DFT results

Al₄AsGa₄Sb₇ in P1, No. 1 / PBEsol / calculated max. energy gap near E_F: 0.351 eV / calculated HOMO-LUMO energy gap ΔE_HL: 0.351 eV
HInO2 in P213, Pb substituting for In, 1 in 8 / LDA (remark: doubtful: the moment doesn't fit the electron count, so bands are partly filled on this k-mesh) / calculated max. energy gap near E_F: 1.313 eV / calculated HOMO-LUMO energy gap ΔE_HL: 0.000 eV; vs measured: undoped HInO2 (phase not stated): band gap = 3.7 eV
ilmenite-type O₃SiZn / HSE12s / calculated max. energy gap near E_F: 6.394 eV / calculated HOMO-LUMO energy gap ΔE_HL: 6.394 eV
Fe₂K₆O₅ in Cm, No. 8 / r2SCAN0 / calculated max. energy gap near E_F: 3.712 eV / calculated HOMO-LUMO energy gap ΔE_HL: 3.712 eV / maximum local spin moment: 3.494 μ_B
In₄S₃Te in Pm, No. 6 / DD-RSH-CAM / calculated max. energy gap near E_F: 1.843 eV / calculated HOMO-LUMO energy gap ΔE_HL: 1.843 eV
Ba3InS4Cl in I4/mcm, neutral Li interstitial, 36-atom cell / EV93 / calculated max. energy gap near E_F: 2.159 eV / calculated HOMO-LUMO energy gap ΔE_HL: 0.600 eV
Ni2SiO4 in Fd-3m, Cu substituting for Ni, 1 in 8 / HSE06 / calculated max. energy gap near E_F: 2.760 eV / calculated HOMO-LUMO energy gap ΔE_HL: 2.760 eV / total spin magnetic moment of the cell: 15 μ_B / maximum local spin moment: 1.743 μ_B
Al₃As₄Ga in Cm, No. 8, neutral vacant arsenic site (VAs) (site 3 of 8), cell size N_atoms = 32 / HSE06 (remark: doubtful: the run may have ended in a false, metastable or unconverged electronic or spin state) / calculated max. energy gap near E_F: 0.612 eV; vs measured: undoped Ga0.25Al0.75As (alloy, F-43m): band gap = 2.0 eV (300 K, indirect, Schottky barrier photoresponse)
BaTeI in C2/m, Se substituting for I, 1 in 10 / HSE06 (remark: doubtful: the cells may be in different spin or electronic states, so their differences needn't come from the stated change) / calculated max. energy gap near E_F: 1.282 eV
rhombohedral BaO₃Ti / PBEsol / calculated max. energy gap near E_F: 2.315 eV / calculated HOMO-LUMO energy gap ΔE_HL: 2.315 eV; vs measured: BaO3Ti (perovskite): band gap = 3.4 eV (thermal gap (electron-hole ionisation enthalpy), extrapolated to 0 K)
Ba₃O₅Si in I4/mcm, No. 140, substitutional boron on the silicon site (BSi), site fraction 1/8 / HSE06 (remark: doubtful: the cell isn't fully relaxed) / calculated max. energy gap near E_F: 4.795 eV / calculated HOMO-LUMO energy gap ΔE_HL: 0.000 eV / total spin magnetic moment of the cell: 1 μ_B / maximum local spin moment: 0.130 μ_B
wurtz-stannite Cu₂HgS₄Si, substitutional titanium on the mercury site (TiHg), site fraction 1/4 / DD-PBE0 (remark: doubtful) / calculated max. energy gap near E_F: 0.663 eV
Br₂LiRb in P4/nmm, No. 129, substitutional tellurium on the bromine site (TeBr) (6-fold site), site fraction 1/16 / HISS (remark: doubtful: the cell's symmetry or starting geometry may have kept it from a lower structure) / calculated max. energy gap near E_F: 3.643 eV / calculated HOMO-LUMO energy gap ΔE_HL: 0.000 eV
Zn2Si2PAs3 in C2, Sn substituting for Si, 1 in 12 / HSE06 / calculated max. energy gap near E_F: 1.802 eV / calculated HOMO-LUMO energy gap ΔE_HL: 1.802 eV
MoO₃-II in P2₁/m, No. 11, substitutional silicon on the molybdenum site (SiMo), site fraction 1/8 / r2SCANh / calculated max. energy gap near E_F: 2.040 eV / calculated HOMO-LUMO energy gap ΔE_HL: 2.040 eV / total spin magnetic moment of the cell: 2 μ_B / maximum local spin moment: 1.068 μ_B; vs measured: undoped MoO3 (Pnma): band gap = 2.9 eV (crystalline)
AlGaSb₂ in I4̄2d, No. 122, substitutional boron on the aluminum site (BAl), site fraction 1/10 / HSE06 / calculated max. energy gap near E_F: 1.344 eV / calculated HOMO-LUMO energy gap ΔE_HL: 1.344 eV
α-N₅P₃ in C2/c, No. 15 / DD-RSH-CAM / calculated max. energy gap near E_F: 6.460 eV / calculated HOMO-LUMO energy gap ΔE_HL: 6.460 eV; vs measured: N5P3 (amorphous): optical gap = 5.1 eV (film, approximate value)
Al₄As₈GaIn₃ in Pm, No. 6, neutral antisite indium on the aluminum sublattice (InAl) (site 2 of 4), cell size N_atoms = 32 / r²SCAN / calculated max. energy gap near E_F: 1.185 eV / calculated HOMO-LUMO energy gap ΔE_HL: 1.185 eV
Mg2Si2P3As in C2, S substituting for P (site 1 of 2), 4.17% S / PBEsol+D3 / calculated max. energy gap near E_F: 1.221 eV / calculated HOMO-LUMO energy gap ΔE_HL: 0.000 eV
Ag₂BiBr₆Na in R3, No. 146, substitutional calcium on the sodium site (CaNa), site fraction 1/4 / PBEsol / calculated max. energy gap near E_F: 1.791 eV / calculated HOMO-LUMO energy gap ΔE_HL: 0.000 eV
pyroxene-type BiGaO₃, substitutional arsenic on the gallium site (AsGa), doped with 25% arsenic / HSE06 / calculated max. energy gap near E_F: 3.771 eV / calculated HOMO-LUMO energy gap ΔE_HL: 3.771 eV
Ge₂N₄Si in P2₁/m, No. 11, substitutional indium on the germanium site (InGe) (site 2 of 2), site fraction 1/8 / TPSS (remark: doubtful: the moment doesn't fit the electron count, so bands are partly filled on this k-mesh) / calculated max. energy gap near E_F: 2.487 eV / calculated HOMO-LUMO energy gap ΔE_HL: 0.000 eV
rock-salt CdS in Fm-3m, As substituting for Cd, 1 in 27 / rev-vdW-DF2 / calculated max. energy gap near E_F: 0.587 eV / calculated HOMO-LUMO energy gap ΔE_HL: 0.000 eV; vs measured: undoped CdS (phase not stated): band gap = 2.42 eV (direct, bulk)
Cd₂OS in Pnma, No. 62, substitutional copper on the cadmium site (CuCd) (4-fold site), site fraction 1/16 / HSE06 / calculated max. energy gap near E_F: 1.075 eV / calculated HOMO-LUMO energy gap ΔE_HL: 1.075 eV / total spin magnetic moment of the cell: 1 μ_B / maximum local spin moment: 0.711 μ_B